| crystal | symmetry | theory | result |
|---|---|---|---|
| C14H18N2O | No. 2 | r2SCAN+rVV10 | electron density of states mass 9.7 m_e; effective density of conduction states at 300 K 7.6e+20 per cm³; distance to the next conduction band 0.00 eV; hole mass 4.6 m_e; hole density of states mass 5.4 m_e; effective density of valence states at 300 K 3.2e+20 per cm³ |
| Ac2FeLiO6 | No. 225 | r2SCAN+U | electron density of states mass 1.5 m_e; effective density of conduction states at 300 K 4.7e+19 per cm³; distance to the next conduction band of its spin 0.43 eV; hole mass 2.3 m_e; hole density of states mass 8.3 m_e; effective density of valence states at 300 K 6e+20 per cm³ |